Computed values

## BaZnSn [P63/mmc], (10-10)-oriented surface, outermost layer Zn (out of ZnSn), subsurface Sn (out of ZnSn) and 2 Ba
DFT (r2SCAN) results
surface energy: 0.65 J/m2

## beta-platinum dioxide [Pnnm], Ni_{Pt}
hybrid DFT (HSE06) results
remark: further charges may be stable
transition level above valence band (0/-1): 0.19 eV
transition level below conduction band (0/-1): 1.85 eV
transition level above valence band (-1/-2): 0.92 eV
transition level below conduction band (-1/-2): 1.12 eV

## carbon [Fd-3m], C_{i}–S_{C} center
DFT (r2SCAN) results
binding energy (positive if they attract) (S_C(+2) + C_i(0) → S_C–C_i(+2)): 0.96 eV
binding energy (positive if they attract) (S_C(+1) + C_i(0) → S_C–C_i(+1)): 2.90 eV

## La2Pt3Al4Si2 [Cmmm], (010)-oriented surface, outermost layer half a layer of La, subsurface Si
DFT (r2SCAN) results
work function: 2.37 eV

## CsCdAsSe3 [P21/c], v_{As}, defect formation energy minimized over growth conditions
r2SCAN+rVV10 with HSE06 band edges results
remark: further charges may be stable
formation energy with Fermi level in mid gap: 0.88 eV

## CaZn(CO3)2 [R-3], Cl_{O}
r2SCAN with HSE06 band edges results
emission width at 300 K (hole capture at charge 0): 1.07 eV

## wurtzite AlN [P63mc], vacancy of Al next to interstitial H
PBE0 results
transition level above valence band (+1/0): 1.43 eV
transition level above valence band (0/-1): 2.26 eV
transition level above valence band (-1/-2): 2.67 eV

## AgCu2NbSe4 [P-42m], Ag_{Cu}, defect formation energy minimized over growth conditions
r2SCAN+rVV10 with HSE06 band edges results
formation energy with Fermi level in mid gap: 0.16 eV